Computed values

We ran HSE12 on CaC2-type barium peroxide(100) surface (9.4 Å thick film) and found that its calculated direct gap E_g,dir is 3.199 eV.

We ran vdW-DF-cx on C2 Mo3 N2 Ta1(11-20) surface (P-6m2) (7.2 Å thick film) (remark: doubtful: it includes the strain energy of another functional's geometry) and found that its E_surf is 3.46 J/m2.

We ran PET-OMat-S (machine-learned potential) on Ni1 Rh2 Sn1(110) surface (Fm-3m) (4.3 Å thick film) and found that its E_surf is 1.37 J/m2.

We ran HSE12 on Al3 Ga1 P2 Sb2 (Pm) and found that its calculated energy gap is 1.02 eV.

When Br4 Cs5 H1 (I4/mmm) is calculated with PBEsol, the ΔE_f is -1.54 eV per atom.

We ran PBEsol on cadmium at the magnesium position in Ga1 Mg1 Pt2 (I4/mmm) (sublattice concentration 1/8) and found that its DOS within ~0.4 eV of E_F is 0.252 states/eV per atom.

We ran HSE06 on Ga2AlN2P (P3m1) and found that its DOS within ~0.4 eV of E_F is 0.040 states/eV per atom.

When the (110) surface of VW2Si6 (I4/mmm) (6.7 Å film) is calculated with vdW-DF3-opt1 (remark: doubtful: it includes the strain energy of another functional's geometry), the E_surf is 2.49 J/m2.